bare (101̄0) facet of hexagonal wurtzite ZnO, surface Zn atom (bonded to 4 O; 1.1 Å below the adsorbate-free surface's top heavy atom) beside the adsorbed product of the step AlMe2* → AlMe* + Me* (earlier: AlMe3 monomer dissociates at its bond to Me), adsorbed at a surface density of 0.75 × 10¹⁴ per cm² | PBEsol ΔSCF on r2SCAN+rVV10 geometries (remark: its lab check passed, but had no case like this; its calibration, in a metal, may not carry over; the product may have lower forms) | BE(Zn 2p3/2) relative to E_vac of the surface prior to adsorption (single-line experimental calibration) 1026.43 eV
amorphous In-Ga oxide (In:Ga = 1:1), Ga atom (bonded to 4 O at 1.82 to 1.91 Å) (the 3rd highest in coupling of 3 such), defect-free, quenched sample 6 | LAK on r2SCAN geometries (remark: such values missed their lab check; a learned potential made the glass) | NQCC C_Q for Ga-71 -11.9 MHz
HCHO* → HCO* + H* on Ru(0001) precovered with 0.6 cymene nm⁻², 1.59 nm² cell, cymene: p-cymene | RPBE//rev-vdW-DF2 (remark: an adsorbed state may be short-lived) | Ea of the reverse step, with the products adsorbed apart as the reference 0.51 eV
hydroxylated α-Al₂O₃(0001) (15.3 bridging OH/nm²), band of the rock of SiH2 bonded to Cl and O (mixed with the antisymmetric Al-O stretch of O bonded to two Al and Si; one mode per cell) at the reacting site after the step O-H* + SiH2Cl2 → O-SiH2Cl* + HCl, 1.4 nm² per periodic cell | DFT (PBEsol) (remark: such values missed their lab check in r2SCAN+rVV10; the product may have lower forms) | ν̃_harm 652 cm⁻¹